Calculated properties

compound	case	method	remark	C_Q(⁶⁷Zn) [MHz]
amorphous In-Zn oxide (In:Zn = 1:2)	Zn atom (bonded to 4 O; 3.85 Å from the defect) at an O vacancy (charge 0; the missing O was bonded to 1 In and 3 Zn; nearest metals Zn at 1.6 Å, In at 1.6 Å, Zn at 2.2 Å, Zn at 2.8 Å and In at 3.3 Å)	LAK on r2SCAN geometries	such values missed their lab check; a learned potential made the glass; it may ionize in a larger cell	-20.7